Computed values

LAK on r²SCAN geometries predicts that an O atom (bonded to 4 In; 2.53 Å from the defect) at an O vacancy holding two H (charge 0; as two H on metals; the missing O was bonded to 1 In and 3 Zn; nearest metals Zn at 1.8 Å, In at 1.8 Å, Zn at 2.2 Å, Zn at 2.7 Å and In at 3.2 Å) in amorphous oxide of In and Zn in the atomic ratio 1:2 (remark: such values missed their lab check; a learned potential made the glass) has a quadrupole coupling C_Q of ¹⁷O of -1.78 MHz. LAK on r²SCAN geometries gives an O atom (bonded to 2 In and 1 Ga; 3.27 Å from the defect) at an O vacancy holding two H (charge +2; as one H on metal and a hydroxyl; the missing O was bonded to 1 In and 2 Ga; nearest metals Ga at 1.8 Å, Ga at 1.9 Å, In at 2.3 Å, Ga at 3.1 Å and Ga at 3.3 Å) in amorphous oxide of In and Ga in the atomic ratio 1:5 (remark: such values missed their lab check; a learned potential made the glass) a quadrupole coupling C_Q of ¹⁷O of 5.83 MHz. LAK on r²SCAN geometries predicts that an O atom (bonded to 1 In, 2 Ga and 1 Zn; 2.57 Å from the defect) at an O vacancy holding one H (charge -1; as H on metal; the missing O was bonded to 2 Ga; nearest metals Ga at 1.9 Å, Ga at 2.3 Å, Zn at 2.6 Å, Ga at 2.9 Å and Zn at 3.0 Å) in amorphous In-Ga-Zn oxide (In:Ga:Zn = 1:4:1) (remark: such values missed their lab check; a learned potential made the glass; metals trap two of the electrons, and in HSE06 such forms are almost never as stable as charge +1) has a quadrupole coupling C_Q of ¹⁷O of -2.80 MHz. LAK on r²SCAN geometries gives an O atom (bonded to 1 Ga and 3 Zn at 1.91 to 2.23 Å) in amorphous Ga-Zn oxide (Ga:Zn = 2:1) (defect-free, quenched sample 3) (remark: such values missed their lab check; a learned potential made the glass) a quadrupole coupling C_Q of ¹⁷O of 2.81 MHz. LAK on r²SCAN geometries gives an O atom (bonded to 2 In and 1 Zn; 3.96 Å from the defect) at an O vacancy holding one H (charge -1; as H on metal; the missing O was bonded to 2 In, 1 Ga and 1 Zn; nearest metals In at 1.7 Å, Ga at 2.0 Å, In at 2.4 Å, Zn at 2.7 Å and Zn at 3.4 Å) in low-density amorphous InGaZnO4 (4.75 g/cm³) (remark: such values missed their lab check; a learned potential made the glass; it may ionize in a larger cell; metals trap two of the electrons, and in HSE06 such forms are almost never as stable as charge +1) a quadrupole coupling C_Q of ¹⁷O of 4.34 MHz. r²SCAN with semicore states gives an O atom (bonded to 3 Ga at 1.84 to 1.93 Å) (the higher in coupling of 2 such) in amorphous oxide of Ga and Zn in the atomic ratio 5:1 (defect-free, quenched sample 3) (remark: such values missed their lab check; a learned potential made the glass) a quadrupole coupling C_Q of ¹⁷O of 6.02 MHz. LAK on r²SCAN geometries predicts that an O atom (bonded to 3 In; 1.88 Å from the defect) at interstitial H (charge -1; as a hydroxyl; nearest metals In at 2.5 Å, In at 2.6 Å, In at 2.8 Å, In at 2.9 Å and In at 3.0 Å) in In2O3 with an amorphous structure (remark: such values missed their lab check; a learned potential made the glass; it may ionize in a larger cell; metals trap two of the electrons, and in HSE06 such forms are almost never as stable as charge +1; includes a lasting rearrangement of the glass; the sign means little, as η is near 1) has a quadrupole coupling C_Q of ¹⁷O of 2.18 MHz. DFT-r2SCAN gives an O atom (bonded to 2 In and 1 Zn; 1.42 Å from the defect) at interstitial H (charge +1; as a hydroxyl; nearest metals In at 2.5 Å, In at 2.6 Å, In at 2.6 Å, In at 2.7 Å and In at 3.2 Å) in a-InGaZnO (In:Ga:Zn = 10:1:1) (remark: such values missed their lab check; a learned potential made the glass) a quadrupole coupling C_Q of ¹⁷O of 5.45 MHz and a field-gradient asymmetry η of 0.69. LAK on r²SCAN geometries gives an O atom (bonded to 1 In, 1 Ga and 1 Zn at 1.81 to 2.10 Å) in a-InGaZnO (In:Ga:Zn = 2:3:1) (defect-free, quenched sample 3) (remark: such values missed their lab check; a learned potential made the glass) a quadrupole coupling C_Q of ¹⁷O of 5.72 MHz. HSE06 on r²SCAN geometries gives an O atom (bonded to 4 Zn; 3.15 Å from the defect) at an O vacancy (charge +2; the missing O was bonded to 4 Zn; nearest metals Zn at 2.1 Å, Zn at 2.4 Å, Zn at 2.5 Å, Zn at 3.1 Å and Zn at 3.2 Å) in amorphous oxide of In and Zn in the atomic ratio 1:5 (remark: such values missed their lab check; a learned potential made the glass; includes a lasting rearrangement of the glass) a quadrupole coupling C_Q of ¹⁷O of 2.56 MHz. DFT-r2SCAN predicts that an O atom (bonded to 2 In and 2 Ga; 3.94 Å from the defect) at interstitial H (charge -1; as H on metal; nearest metals Ga at 1.7 Å, In at 2.3 Å, Ga at 2.9 Å, Ga at 3.2 Å and In at 3.3 Å) in amorphous oxide of In and Ga in the atomic ratio 3:1 (remark: such values missed their lab check; a learned potential made the glass; usually not the lowest form at this charge) has a quadrupole coupling C_Q of ¹⁷O of -2.43 MHz and a field-gradient asymmetry η of 0.64. DFT-r2SCAN predicts that an O atom (bonded to 2 In and 2 Ga; 2.88 Å from the defect) at interstitial H (charge -1; as a hydroxyl; nearest metals Ga at 2.5 Å, In at 2.7 Å, In at 2.8 Å, In at 3.0 Å and In at 3.1 Å) in amorphous oxide of In and Ga in the atomic ratio 2:1 (remark: such values missed their lab check; a learned potential made the glass; it may ionize in a larger cell; metals trap two of the electrons, and in HSE06 such forms are almost never as stable as charge +1; includes a lasting rearrangement of the glass) has a quadrupole coupling C_Q of ¹⁷O of 1.83 MHz and a field-gradient asymmetry η of 0.74. HSE06 on r²SCAN geometries predicts that an O atom (bonded to 2 In and 1 Zn; to 3 In and 1 Zn without the defect; 3.57 Å from the defect) at an O vacancy (charge 0; the missing O was bonded to 2 In and 1 Zn; nearest metals Zn at 1.3 Å, In at 2.1 Å, In at 2.2 Å, Ga at 2.9 Å and Ga at 3.0 Å) in a-InGaZnO (In:Ga:Zn = 2:1:3) (remark: such values missed their lab check; a learned potential made the glass) has a quadrupole coupling C_Q of ¹⁷O of 4.65 MHz. DFT-r2SCAN gives an O atom (bonded to 2 In and 1 Ga; 3.02 Å from the defect) at interstitial H (charge -1; as a hydroxyl; nearest metals Ga at 2.4 Å, In at 2.8 Å, In at 3.0 Å, In at 3.2 Å and Ga at 3.2 Å) in a-InGaZnO (In:Ga:Zn = 3:2:1) (remark: such values missed their lab check; a learned potential made the glass; it may ionize in a larger cell; metals trap two of the electrons, and in HSE06 such forms are almost never as stable as charge +1; includes a lasting rearrangement of the glass) a quadrupole coupling C_Q of ¹⁷O of 6.42 MHz and a field-gradient asymmetry η of 0.34. r²SCAN with semicore states predicts that an O atom (bonded to 3 Ga at 1.84 to 1.89 Å) (the 4th highest in coupling of 4 such) in Ga2O3 with an amorphous structure (defect-free, quenched sample 5) (remark: such values missed their lab check; a learned potential made the glass) has a quadrupole coupling C_Q of ¹⁷O of 3.44 MHz. LAK on r²SCAN geometries predicts that an O atom (neighbours Ga at 1.88 Å (which has 4 O), Ga at 1.88 Å (4 O), Ga at 1.89 Å (4 O); 2.84 Å from the defect) at an O vacancy holding one H (charge +1; as H on metal; the missing O was bonded to 1 Ga and 3 Zn; nearest metals Zn at 2.0 Å, Zn at 2.0 Å, Ga at 2.1 Å, Zn at 2.1 Å and Ga at 3.2 Å) in amorphous oxide of Ga and Zn in the atomic ratio 1:1 (remark: such values missed their lab check; a learned potential made the glass) has a quadrupole coupling C_Q of ¹⁷O of 5.36 MHz and a field-gradient asymmetry η of 0.41. HSE06 on r²SCAN geometries gives an O atom (bonded to 4 In; 3.17 Å from the defect) at interstitial H (charge +1; as a hydroxyl; nearest metals Zn at 2.5 Å, In at 2.6 Å, In at 2.6 Å, In at 3.3 Å and Zn at 3.4 Å) in a-InGaZnO (In:Ga:Zn = 4:1:1) (remark: such values missed their lab check; a learned potential made the glass) a quadrupole coupling C_Q of ¹⁷O of -1.60 MHz. HSE06 on r²SCAN geometries predicts that an O atom (bonded to 1 In, 1 Ga and 2 Zn; 2.85 Å from the defect) at interstitial H (charge +1; as a hydroxyl; nearest metals Ga at 2.4 Å, Zn at 2.6 Å, Ga at 2.7 Å, Ga at 3.3 Å and In at 3.4 Å) in a-InGaZnO (In:Ga:Zn = 1:2:1) (remark: such values missed their lab check; a learned potential made the glass) has a quadrupole coupling C_Q of ¹⁷O of 3.13 MHz. LAK on r²SCAN geometries gives an O atom (bonded to 1 In and 2 Ga; 3.58 Å from the defect) at interstitial H (charge -1; as H on metal; nearest metals Zn at 1.8 Å, Ga at 1.8 Å, Zn at 2.2 Å, Zn at 2.5 Å and Zn at 2.7 Å) in a-InGaZnO (In:Ga:Zn = 1:1:4) (remark: such values missed their lab check; a learned potential made the glass; usually not the lowest form at this charge) a quadrupole coupling C_Q of ¹⁷O of 4.65 MHz. r²SCAN with semicore states gives an O atom (bonded to 2 In, 1 Ga and 1 Zn at 1.94 to 2.21 Å) in a-InGaZnO (In:Ga:Zn = 3:1:1) (defect-free, quenched sample 5) (remark: such values missed their lab check; a learned potential made the glass; the sign means little, as η is near 1) a quadrupole coupling C_Q of ¹⁷O of 1.70 MHz. HSE06 on r²SCAN geometries gives an O atom (bonded to 1 In, 1 Ga and 1 Zn; to 2 In, 1 Ga and 1 Zn without the defect; 3.69 Å from the defect) at an O vacancy holding two H (charge 0; as two H on metals; the missing O was bonded to 2 In and 2 Zn; nearest metals Zn at 1.8 Å, In at 2.2 Å, In at 2.4 Å, Zn at 2.6 Å and Ga at 3.3 Å) in a-InGaZnO (In:Ga:Zn = 1:1:2) (remark: such values missed their lab check; a learned potential made the glass) a quadrupole coupling C_Q of ¹⁷O of 3.79 MHz. HSE06 on r²SCAN geometries predicts that an O atom (bonded to 2 In and 2 Zn; 2.71 Å from the defect) at an O vacancy with one H 3.6 Å away (charge -1; as H on metal; the missing O was bonded to 1 In and 3 Zn; the metals nearest to the vacant site are In at 2.0 Å, Zn at 2.1 Å, In at 2.4 Å, In at 2.6 Å and Zn at 3.1 Å) in amorphous In-Zn oxide (In:Zn = 1:1) (remark: such values missed their lab check; a learned potential made the glass; it may ionize in a larger cell; metals trap two of the electrons, and in HSE06 such forms are almost never as stable as charge +1) has a quadrupole coupling C_Q of ¹⁷O of 3.95 MHz. HSE06 on r²SCAN geometries predicts that an O atom (bonded to 4 In; 3.16 Å from the defect) at an O vacancy holding two H (charge 0; as two H on metals; the missing O was bonded to 4 In; nearest metals In at 1.9 Å, In at 2.1 Å, In at 2.4 Å, In at 2.6 Å and In at 3.4 Å) in amorphous oxide of In and Zn in the atomic ratio 2:1 (remark: such values missed their lab check; a learned potential made the glass) has a quadrupole coupling C_Q of ¹⁷O of 1.54 MHz. HSE06 on r²SCAN geometries predicts that an O atom (bonded to 3 Ga; 2.72 Å from the defect) at an O vacancy holding two H (charge +2; as one H on metal and a hydroxyl; the missing O was bonded to 3 Ga; nearest metals Ga at 2.0 Å, Ga at 2.1 Å, Ga at 2.3 Å, Ga at 2.8 Å and Ga at 3.1 Å) in amorphous oxide of In and Ga in the atomic ratio 1:2 (remark: such values missed their lab check; a learned potential made the glass) has a quadrupole coupling C_Q of ¹⁷O of 5.78 MHz. LAK on r²SCAN geometries predicts that an O atom (bonded to 4 Zn; 3.81 Å from the defect) at an O vacancy with one H 2.3 Å away (charge -1; as H on metal; the missing O was bonded to 1 Ga and 3 Zn; the metals nearest to the vacant site are Zn at 1.3 Å, Ga at 1.5 Å, Zn at 2.0 Å, Zn at 2.4 Å and Zn at 3.5 Å) in amorphous oxide of Ga and Zn in the atomic ratio 1:5 (remark: such values missed their lab check; a learned potential made the glass; metals trap two of the electrons, and in HSE06 such forms are almost never as stable as charge +1) has a quadrupole coupling C_Q of ¹⁷O of -2.12 MHz. HSE06 on r²SCAN geometries predicts that an O atom (bonded to 2 Ga and 2 Zn; 3.05 Å from the defect) at an O vacancy (charge 0; the missing O was bonded to 2 Ga and 1 Zn; nearest metals Ga at 1.5 Å, Ga at 1.6 Å, Zn at 1.9 Å, Ga at 3.5 Å and Zn at 3.5 Å) in a-InGaZnO (In:Ga:Zn = 1:3:2) (remark: such values missed their lab check; a learned potential made the glass) has a quadrupole coupling C_Q of ¹⁷O of -2.93 MHz. DFT-r2SCAN gives an O atom (bonded to 3 In and 1 Zn; 2.64 Å from the defect) at interstitial H (charge +1; as a hydroxyl; nearest metals In at 2.6 Å, Zn at 2.7 Å, In at 2.8 Å, In at 2.8 Å and Ga at 2.9 Å) in a-InGaZnO (In:Ga:Zn = 5:1:6) (remark: such values missed their lab check; a learned potential made the glass) a quadrupole coupling C_Q of ¹⁷O of -3.42 MHz and a field-gradient asymmetry η of 0.38. HSE06 on r²SCAN geometries predicts that an O atom (bonded to 2 In and 2 Zn; 2.48 Å from the defect) at interstitial H (charge -1; as H on metal; nearest metals In at 1.9 Å, In at 2.0 Å, In at 2.9 Å, Zn at 3.1 Å and Zn at 3.4 Å) in amorphous oxide of In and Zn in the atomic ratio 5:1 (remark: such values missed their lab check; a learned potential made the glass; usually not the lowest form at this charge) has a quadrupole coupling C_Q of ¹⁷O of 2.72 MHz. DFT-r2SCAN gives an O atom (bonded to 2 Ga and 1 Zn; 2.98 Å from the defect) at an O vacancy holding one H (charge -1; as H on metal; the missing O was bonded to 1 Ga and 3 Zn; nearest metals Zn at 1.5 Å, Ga at 1.7 Å, Zn at 2.0 Å, Zn at 2.3 Å and Ga at 3.5 Å) in a-InGaZnO (In:Ga:Zn = 1:3:6) (remark: such values missed their lab check; a learned potential made the glass; metals trap two of the electrons, and in HSE06 such forms are almost never as stable as charge +1; the sign means little, as η is near 1) a quadrupole coupling C_Q of ¹⁷O of 4.53 MHz and a field-gradient asymmetry η of 0.93. LAK on r²SCAN geometries predicts that an O atom (bonded to 1 Ga and 3 Zn at 1.82 to 2.06 Å) in a-InGaZnO (In:Ga:Zn = 5:1:3) (defect-free, quenched sample 6) (remark: such values missed their lab check; a learned potential made the glass; the sign means little, as η is near 1) has a quadrupole coupling C_Q of ¹⁷O of 1.46 MHz.